Calculated properties

t-ZrO2 (P42/nmc), film constrained in plane to the (101) net of the polar phase, biaxially strained by +1%, in its own energetically favored orientation; r2SCAN+rVV10; density 6.037 g/cm³; effective polar phonon frequency 205 cm-1